First-principles data

With r2SCAN ΔSCF on r2SCAN+rVV10 geometries, we obtain for a surface Al atom (bonded to 3 N and F; 1.8 Å below the adsorbate-free surface's top heavy atom; Al-N 1.86 to 1.92 Å, Al-F 1.92 Å; one of 2 alike) beside reacted HCl (split into Cl (on Al) and H (on F)) on AlN(0001) with 0.75 F per top-layer Al atom (coverage 1.00 per nm²) (remark: its lab check passed, but had no case like this; the slab has an unscreened polarization field; other products may be lower) an Al 2p3/2 XPS shift due to final-state effects, measured from the substrate's own peak of 0.29 eV.